First-principles data

- clean ZrN(100) surface with an adsorbed Bi_4 cluster, lowest-energy 3D or upright configuration: r²SCAN+rVV10 (remark: the program warned about an electronic state) r$_{min}$(Bi-Bi) within the cluster 3.00 angstrom, closest contact with a surface N atom 2.84 angstrom, Σq_Bader over the cluster atoms -1.62 e, net spin magnetisation of the cluster by Hirshfeld partitioning 0.0 Bohr magnetons, adhesion energy from a single-point free-cluster reference at the supported geometry (positive if bound) 5.88 eV
- clean GaN(10-10) surface with an adsorbed Bi_4 cluster, lowest-energy 3D or upright configuration: r²SCAN+rVV10 r$_{min}$(Bi-Bi) within the cluster 2.94 angstrom, closest contact with a surface N atom 2.23 angstrom, Σq_Bader over the cluster atoms 0.77 e, net spin magnetisation of the cluster by Hirshfeld partitioning 0.0 Bohr magnetons, adhesion energy from a single-point free-cluster reference at the supported geometry (positive if bound) 5.29 eV